First-principles data

| Compound | Space group | Case | Theory | W_adh with Ag(111) (DFT, r²SCAN) [J m⁻²] | Wetting ratio with the silver (111) surface calculated using the r²SCAN meta-GGA | Interfacial energy with Ag(111) (r2SCAN) [J m⁻²] |
|---|---|---|---|---|---|---|
| NiAs-type IrSn | No. 194 | partner: Ag(111), face: (1 0 0) | r²SCAN | 1.39 | 0.77 | 0.84 |